[v2-sregTM] NiMoO3 [R-3, #148]: magnetic moment = 0.21 μB/atom
[vdW-DF] CoNi3Fe2 [P2/m, #10]: magnetic moment = 1.46 μB/atom
[PBEsol] VTl2F4 [I4/mmm, #139], +1.6% biaxial strain in the (001) plane: magnetic moment = 0.40 μB/atom
[optB86b-vdW] RuCo2Ag [P3m1], at 3 GPa: magnetic moment = 0.72 μB/atom
[vdW-DF2] wolframite nickel tungstate, -3% biaxial strain in the (100) plane (remark: not the ground state): magnetic moment = 0.33 μB/atom
[HISS] VMoF6 [R-3, #148]: magnetic moment = 0.62 μB/atom
[HSE03] CrRh2Sn [I4/mmm, #139]: magnetic moment = 0.00 μB/atom
[WC] Er2O2S [P-3m1]: magnetic moment = 1.20 μB/atom
[HSE12s] D03 Fe3Ga [Fm-3m, #225]: magnetic moment = 2.28 μB/atom
[rVV10] Cu3Nb2O8 [P-1] (remark: not the ground state): magnetic moment = 0.14 μB/atom
[PBEsol] InCrO2 [R-3m, #166]: magnetic moment = 0.72 μB/atom
[rVV10] CdI2-type vanadium ditelluride: magnetic moment = 0.39 μB/atom
[PBEsol+SOC] SrFe2Sb2 [P-3m1, #164], on the lattice of SrMn2Sb2: magnetic moment = 1.05 μB/atom
[PBEsol] W2IrCo [I4/mmm], on the lattice of W2IrRh: magnetic moment = 0.00 μB/atom
[HSE03] Gd2B [R-3m, #166]: magnetic moment = 5.38 μB/atom
[r²SCAN+SOC] CoRuAu2 [I-4m2, #119], on the lattice of RuRhAu2: magnetic moment = 1.05 μB/atom